Computed values

According to r2SCAN+SOC, hole-type charge carriers in BaAl2(P2O7)2 (P-1, no. 2) has a thermoelectric power (TEP) at 900 K with doping of 1e+18 per cubic centimetre of 812 μV K⁻¹, a thermoelectric power (TEP) at 900 K with doping of 1e+19 per cubic centimetre of 614 μV K⁻¹, a thermoelectric power (TEP) at 900 K with doping of 1e+20 per cubic centimetre of 415 μV K⁻¹ and a thermoelectric power (TEP) at 900 K with doping of 1e+21 per cubic centimetre of 216 μV K⁻¹.
According to HSE06+SOC, electrons in Zn2Ni3O8 (C2/m) has a thermoelectric power (TEP) at 900 K with doping of 1e+18 per cubic centimetre of -799 μV K⁻¹, a thermoelectric power (TEP) at 900 K with doping of 1e+19 per cubic centimetre of -601 μV K⁻¹, a thermoelectric power (TEP) at 900 K with doping of 1e+20 per cubic centimetre of -403 μV K⁻¹ and a thermoelectric power (TEP) at 900 K with doping of 1e+21 per cubic centimetre of -213 μV K⁻¹.
At the r2SCAN+SOC level, hole-type charge carriers in platinum titanium sulfide (PtTi3S8) (R-3m, no. 166) (remark: The undoped crystal's own electrons and holes change the coefficient by 10 μV/K or more up to 10¹⁹ per cm³ at 600 K and up to 10²⁰ at 900 K, and the second set's often at heavier doping and lower temperature too. Those values hang on the gap, and on giving electrons and holes the same relaxation time. r2SCAN usually makes a gap too narrow. HSE06 gives these bands a gap of 0.74 eV) shows a thermoelectric power (TEP) at 900 K with doping of 1e+18 per cubic centimetre of 68 μV K⁻¹, a thermoelectric power (TEP) at 900 K with doping of 1e+19 per cubic centimetre of 105 μV K⁻¹, a thermoelectric power (TEP) at 900 K with doping of 1e+20 per cubic centimetre of 229 μV K⁻¹ and a thermoelectric power (TEP) at 900 K with doping of 1e+21 per cubic centimetre of 134 μV K⁻¹.
At the HSE06+SOC level, n-type conduction in AgRh(SO4)2 (C2/m, no. 12) shows a thermoelectric power (TEP) at 900 K with doping of 1e+18 per cubic centimetre of -800 μV K⁻¹, a thermoelectric power (TEP) at 900 K with doping of 1e+19 per cubic centimetre of -602 μV K⁻¹, a thermoelectric power (TEP) at 900 K with doping of 1e+20 per cubic centimetre of -403 μV K⁻¹ and a thermoelectric power (TEP) at 900 K with doping of 1e+21 per cubic centimetre of -202 μV K⁻¹.
At the r2SCAN+SOC level, hole-type charge carriers in ordered Ba0.5Sr0.5ZrO3 (Cmmm, no. 65) shows a thermoelectric power (TEP) at 900 K with doping of 1e+18 per cubic centimetre of 855 μV K⁻¹, a thermoelectric power (TEP) at 900 K with doping of 1e+19 per cubic centimetre of 657 μV K⁻¹, a thermoelectric power (TEP) at 900 K with doping of 1e+20 per cubic centimetre of 459 μV K⁻¹ and a thermoelectric power (TEP) at 900 K with doping of 1e+21 per cubic centimetre of 265 μV K⁻¹.
According to HSE06+SOC, hole-type charge carriers in barium phosphide (BaP2) (P2_1/c, no. 14) has a thermoelectric power (TEP) at 900 K with doping of 1e+18 per cubic centimetre of 695 μV K⁻¹, a thermoelectric power (TEP) at 900 K with doping of 1e+19 per cubic centimetre of 552 μV K⁻¹, a thermoelectric power (TEP) at 900 K with doping of 1e+20 per cubic centimetre of 356 μV K⁻¹ and a thermoelectric power (TEP) at 900 K with doping of 1e+21 per cubic centimetre of 170 μV K⁻¹.
At the HSE06+SOC level, hole-type charge carriers in calcium platinum oxide (Ca6PtO8) (Fm-3m, no. 225) shows a thermoelectric power (TEP) at 900 K with doping of 1e+18 per cubic centimetre of 788 μV K⁻¹, a thermoelectric power (TEP) at 900 K with doping of 1e+19 per cubic centimetre of 590 μV K⁻¹, a thermoelectric power (TEP) at 900 K with doping of 1e+20 per cubic centimetre of 391 μV K⁻¹ and a thermoelectric power (TEP) at 900 K with doping of 1e+21 per cubic centimetre of 188 μV K⁻¹.
According to r2SCAN+SOC, hole-type charge carriers in lithium barium aluminum fluoride (LiBaAlF6) (P2_1/c, no. 14) (remark: The holes are so heavy that they may hop rather than move in bands, which the calculation assumes) has a thermoelectric power (TEP) at 900 K with doping of 1e+18 per cubic centimetre of 934 μV K⁻¹, a thermoelectric power (TEP) at 900 K with doping of 1e+19 per cubic centimetre of 736 μV K⁻¹, a thermoelectric power (TEP) at 900 K with doping of 1e+20 per cubic centimetre of 537 μV K⁻¹ and a thermoelectric power (TEP) at 900 K with doping of 1e+21 per cubic centimetre of 339 μV K⁻¹.
At the r2SCAN+SOC level, holes in Sc3AlO6 (R-3) shows a thermoelectric power (TEP) at 900 K with doping of 1e+18 per cubic centimetre of 845 μV K⁻¹, a thermoelectric power (TEP) at 900 K with doping of 1e+19 per cubic centimetre of 647 μV K⁻¹, a thermoelectric power (TEP) at 900 K with doping of 1e+20 per cubic centimetre of 448 μV K⁻¹ and a thermoelectric power (TEP) at 900 K with doping of 1e+21 per cubic centimetre of 251 μV K⁻¹.
According to r2SCAN+SOC, holes in Ag2BeGeO4 (I-4) (remark: The undoped crystal's own electrons and holes change the coefficient by 10 μV/K or more up to 10¹⁹ per cm³ at 900 K, and the second set's often at heavier doping and lower temperature too. Those values, of which some even have their sign reversed, hang on the gap, and on giving electrons and holes the same relaxation time. r2SCAN usually makes a gap too narrow. HSE06 gives these bands a gap of 2.16 eV) has a thermoelectric power (TEP) at 900 K with doping of 1e+18 per cubic centimetre of -308 μV K⁻¹, a thermoelectric power (TEP) at 900 K with doping of 1e+19 per cubic centimetre of 592 μV K⁻¹, a thermoelectric power (TEP) at 900 K with doping of 1e+20 per cubic centimetre of 478 μV K⁻¹ and a thermoelectric power (TEP) at 900 K with doping of 1e+21 per cubic centimetre of 280 μV K⁻¹.
According to r2SCAN+SOC, hole-type charge carriers in magnesium beryllium tin phosphide (MgBeSn2P4) (I-4, no. 82) has a thermoelectric power (TEP) at 900 K with doping of 1e+18 per cubic centimetre of 699 μV K⁻¹, a thermoelectric power (TEP) at 900 K with doping of 1e+19 per cubic centimetre of 502 μV K⁻¹, a thermoelectric power (TEP) at 900 K with doping of 1e+20 per cubic centimetre of 308 μV K⁻¹ and a thermoelectric power (TEP) at 900 K with doping of 1e+21 per cubic centimetre of 136 μV K⁻¹.
According to HSE06+SOC, hole-type charge carriers in lithium calcium tantalum oxide (Li2CaTa2O7) (Cmcm, no. 63) has a thermoelectric power (TEP) at 900 K with doping of 1e+18 per cubic centimetre of 878 μV K⁻¹, a thermoelectric power (TEP) at 900 K with doping of 1e+19 per cubic centimetre of 680 μV K⁻¹, a thermoelectric power (TEP) at 900 K with doping of 1e+20 per cubic centimetre of 481 μV K⁻¹ and a thermoelectric power (TEP) at 900 K with doping of 1e+21 per cubic centimetre of 285 μV K⁻¹.
At the r2SCAN+SOC level, holes in Ca2Bi2O5 (P21/c) shows a thermoelectric power (TEP) at 900 K with doping of 1e+18 per cubic centimetre of 711 μV K⁻¹, a thermoelectric power (TEP) at 900 K with doping of 1e+19 per cubic centimetre of 513 μV K⁻¹, a thermoelectric power (TEP) at 900 K with doping of 1e+20 per cubic centimetre of 316 μV K⁻¹ and a thermoelectric power (TEP) at 900 K with doping of 1e+21 per cubic centimetre of 132 μV K⁻¹.
According to HSE06+SOC, electrons in Cu2Ga2TeS3 (C2) has a thermoelectric power (TEP) at 900 K with doping of 1e+18 per cubic centimetre of -426 μV K⁻¹, a thermoelectric power (TEP) at 900 K with doping of 1e+19 per cubic centimetre of -236 μV K⁻¹ and a thermoelectric power (TEP) at 900 K with doping of 1e+20 per cubic centimetre of -97 μV K⁻¹.
At the r2SCAN+SOC level, hole-type charge carriers in strontium tin oxide (Sr2Sn3O8) (C2/m, no. 12) (remark: The holes are so heavy that they may hop rather than move in bands, which the calculation assumes) shows a thermoelectric power (TEP) at 900 K with doping of 1e+18 per cubic centimetre of 854 μV K⁻¹, a thermoelectric power (TEP) at 900 K with doping of 1e+19 per cubic centimetre of 656 μV K⁻¹, a thermoelectric power (TEP) at 900 K with doping of 1e+20 per cubic centimetre of 458 μV K⁻¹ and a thermoelectric power (TEP) at 900 K with doping of 1e+21 per cubic centimetre of 260 μV K⁻¹.
According to r2SCAN+SOC, hole-type charge carriers in cadmium tin antimonide (CdSnSb2) (I-42d, no. 122) (remark: The undoped crystal's own electrons and holes change the coefficient by 10 μV/K or more up to 10¹⁹ per cm³ at 300 K, up to 10¹⁹ at 600 K and up to 10²⁰ at 900 K, and the second set's often at heavier doping and lower temperature too. Those values, of which some even have their sign reversed, hang on the gap, and on giving electrons and holes the same relaxation time. r2SCAN usually makes a gap too narrow) has a thermoelectric power (TEP) at 900 K with doping of 1e+18 per cubic centimetre of -104 μV K⁻¹, a thermoelectric power (TEP) at 900 K with doping of 1e+19 per cubic centimetre of -14 μV K⁻¹, a thermoelectric power (TEP) at 900 K with doping of 1e+20 per cubic centimetre of 166 μV K⁻¹ and a thermoelectric power (TEP) at 900 K with doping of 1e+21 per cubic centimetre of 77 μV K⁻¹.
At the HSE06+SOC level, n-type conduction in Cu2HgSnSe3S (Cm, no. 8) shows a thermoelectric power (TEP) at 900 K with doping of 1e+18 per cubic centimetre of -188 μV K⁻¹, a thermoelectric power (TEP) at 900 K with doping of 1e+19 per cubic centimetre of -159 μV K⁻¹ and a thermoelectric power (TEP) at 900 K with doping of 1e+20 per cubic centimetre of -85 μV K⁻¹.
According to HSE06+SOC, hole-type charge carriers in AgGaGeSe4 (I-4, no. 82) has a thermoelectric power (TEP) at 900 K with doping of 1e+18 per cubic centimetre of 772 μV K⁻¹, a thermoelectric power (TEP) at 900 K with doping of 1e+19 per cubic centimetre of 574 μV K⁻¹, a thermoelectric power (TEP) at 900 K with doping of 1e+20 per cubic centimetre of 378 μV K⁻¹ and a thermoelectric power (TEP) at 900 K with doping of 1e+21 per cubic centimetre of 190 μV K⁻¹.
According to r2SCAN+SOC, n-type conduction in K2Zn(H2P2O7)2·2H2O (P-1, no. 2) has a thermoelectric power (TEP) at 900 K with doping of 1e+18 per cubic centimetre of -552 μV K⁻¹, a thermoelectric power (TEP) at 900 K with doping of 1e+19 per cubic centimetre of -355 μV K⁻¹ and a thermoelectric power (TEP) at 900 K with doping of 1e+20 per cubic centimetre of -170 μV K⁻¹.
At the r2SCAN+SOC level, electrons in cubic K2LiAlF6 (Fm-3m) shows a thermoelectric power (TEP) at 900 K with doping of 1e+18 per cubic centimetre of -563 μV K⁻¹, a thermoelectric power (TEP) at 900 K with doping of 1e+19 per cubic centimetre of -366 μV K⁻¹ and a thermoelectric power (TEP) at 900 K with doping of 1e+20 per cubic centimetre of -179 μV K⁻¹.
According to HSE06+SOC, holes in parakeldyshite (Na2ZrSi2O7) (P-1) has a thermoelectric power (TEP) at 900 K with doping of 1e+18 per cubic centimetre of 788 μV K⁻¹, a thermoelectric power (TEP) at 900 K with doping of 1e+19 per cubic centimetre of 590 μV K⁻¹, a thermoelectric power (TEP) at 900 K with doping of 1e+20 per cubic centimetre of 392 μV K⁻¹ and a thermoelectric power (TEP) at 900 K with doping of 1e+21 per cubic centimetre of 198 μV K⁻¹.
According to HSE06+SOC, n-type conduction in ThB2O5 (C2/c, no. 15) has a thermoelectric power (TEP) at 900 K with doping of 1e+18 per cubic centimetre of -685 μV K⁻¹, a thermoelectric power (TEP) at 900 K with doping of 1e+19 per cubic centimetre of -488 μV K⁻¹, a thermoelectric power (TEP) at 900 K with doping of 1e+20 per cubic centimetre of -295 μV K⁻¹ and a thermoelectric power (TEP) at 900 K with doping of 1e+21 per cubic centimetre of -130 μV K⁻¹.
According to r2SCAN+SOC, hole-type charge carriers in Ga3AsTe2Se (Cm, no. 8) (remark: The undoped crystal's own electrons and holes change the coefficient by 10 μV/K or more up to 10¹⁸ per cm³ at 900 K, and the second set's often at heavier doping and lower temperature too. Those values hang on the gap, and on giving electrons and holes the same relaxation time. r2SCAN usually makes a gap too narrow. HSE06 gives these bands a gap of 1.31 eV) has a thermoelectric power (TEP) at 900 K with doping of 1e+18 per cubic centimetre of 470 μV K⁻¹, a thermoelectric power (TEP) at 900 K with doping of 1e+19 per cubic centimetre of 432 μV K⁻¹, a thermoelectric power (TEP) at 900 K with doping of 1e+20 per cubic centimetre of 246 μV K⁻¹ and a thermoelectric power (TEP) at 900 K with doping of 1e+21 per cubic centimetre of 97 μV K⁻¹.
According to r2SCAN+SOC, electrons in KMnO4 (Pnma) (remark: The electrons are so heavy that they may hop rather than move in bands, which the calculation assumes) has a thermoelectric power (TEP) at 900 K with doping of 1e+18 per cubic centimetre of -858 μV K⁻¹, a thermoelectric power (TEP) at 900 K with doping of 1e+19 per cubic centimetre of -659 μV K⁻¹, a thermoelectric power (TEP) at 900 K with doping of 1e+20 per cubic centimetre of -461 μV K⁻¹ and a thermoelectric power (TEP) at 900 K with doping of 1e+21 per cubic centimetre of -261 μV K⁻¹.
At the HSE06+SOC level, n-type conduction in beta-K2Hg3Ge2S8 shows a thermoelectric power (TEP) at 900 K with doping of 1e+18 per cubic centimetre of -525 μV K⁻¹, a thermoelectric power (TEP) at 900 K with doping of 1e+19 per cubic centimetre of -329 μV K⁻¹ and a thermoelectric power (TEP) at 900 K with doping of 1e+20 per cubic centimetre of -150 μV K⁻¹.
According to r2SCAN+SOC, n-type conduction in strontium magnesium palladium oxide (Sr3MgPdO6) (R-3c, no. 167) (remark: The electrons are so heavy that they may hop rather than move in bands, which the calculation assumes) has a thermoelectric power (TEP) at 900 K with doping of 1e+18 per cubic centimetre of -884 μV K⁻¹, a thermoelectric power (TEP) at 900 K with doping of 1e+19 per cubic centimetre of -686 μV K⁻¹, a thermoelectric power (TEP) at 900 K with doping of 1e+20 per cubic centimetre of -487 μV K⁻¹ and a thermoelectric power (TEP) at 900 K with doping of 1e+21 per cubic centimetre of -286 μV K⁻¹.
At the r2SCAN+SOC level, hole-type charge carriers in barium strontium titanium sulfide (BaSrTiS4) (P2_1/m, no. 11) shows a thermoelectric power (TEP) at 900 K with doping of 1e+18 per cubic centimetre of 741 μV K⁻¹, a thermoelectric power (TEP) at 900 K with doping of 1e+19 per cubic centimetre of 542 μV K⁻¹, a thermoelectric power (TEP) at 900 K with doping of 1e+20 per cubic centimetre of 344 μV K⁻¹ and a thermoelectric power (TEP) at 900 K with doping of 1e+21 per cubic centimetre of 147 μV K⁻¹.
At the HSE06+SOC level, hole-type charge carriers in PbSbF7 (P-1, no. 2) shows a thermoelectric power (TEP) at 900 K with doping of 1e+18 per cubic centimetre of 821 μV K⁻¹, a thermoelectric power (TEP) at 900 K with doping of 1e+19 per cubic centimetre of 623 μV K⁻¹, a thermoelectric power (TEP) at 900 K with doping of 1e+20 per cubic centimetre of 425 μV K⁻¹ and a thermoelectric power (TEP) at 900 K with doping of 1e+21 per cubic centimetre of 233 μV K⁻¹.
According to HSE06+SOC, n-type conduction in strontium tin telluride (SrSn4Te5) (Immm, no. 71) has a thermoelectric power (TEP) at 900 K with doping of 1e+18 per cubic centimetre of -133 μV K⁻¹, a thermoelectric power (TEP) at 900 K with doping of 1e+19 per cubic centimetre of -378 μV K⁻¹, a thermoelectric power (TEP) at 900 K with doping of 1e+20 per cubic centimetre of -231 μV K⁻¹ and a thermoelectric power (TEP) at 900 K with doping of 1e+21 per cubic centimetre of -118 μV K⁻¹.
According to r2SCAN+SOC, hole-type charge carriers in barium magnesium antimonide (Ba2Mg2Sb3) (C2/m, no. 12) (remark: The undoped crystal's own electrons and holes change the coefficient by 10 μV/K or more up to 10¹⁸ per cm³ at 600 K and up to 10¹⁹ at 900 K, and the second set's often at heavier doping and lower temperature too. Those values hang on the gap, and on giving electrons and holes the same relaxation time. r2SCAN usually makes a gap too narrow. HSE06 gives these bands a gap of 0.68 eV) has a thermoelectric power (TEP) at 900 K with doping of 1e+18 per cubic centimetre of 66 μV K⁻¹, a thermoelectric power (TEP) at 900 K with doping of 1e+19 per cubic centimetre of 204 μV K⁻¹, a thermoelectric power (TEP) at 900 K with doping of 1e+20 per cubic centimetre of 198 μV K⁻¹ and a thermoelectric power (TEP) at 900 K with doping of 1e+21 per cubic centimetre of 32 μV K⁻¹.
At the r2SCAN+SOC level, hole-type charge carriers in zircon-type yttrium phosphate shows a thermoelectric power (TEP) at 900 K with doping of 1e+18 per cubic centimetre of 865 μV K⁻¹, a thermoelectric power (TEP) at 900 K with doping of 1e+19 per cubic centimetre of 667 μV K⁻¹, a thermoelectric power (TEP) at 900 K with doping of 1e+20 per cubic centimetre of 469 μV K⁻¹ and a thermoelectric power (TEP) at 900 K with doping of 1e+21 per cubic centimetre of 278 μV K⁻¹.
According to HSE06+SOC, holes in Ba2Pd(PO4)2 (C2/m) has a thermoelectric power (TEP) at 900 K with doping of 1e+18 per cubic centimetre of 799 μV K⁻¹, a thermoelectric power (TEP) at 900 K with doping of 1e+19 per cubic centimetre of 601 μV K⁻¹, a thermoelectric power (TEP) at 900 K with doping of 1e+20 per cubic centimetre of 402 μV K⁻¹ and a thermoelectric power (TEP) at 900 K with doping of 1e+21 per cubic centimetre of 199 μV K⁻¹.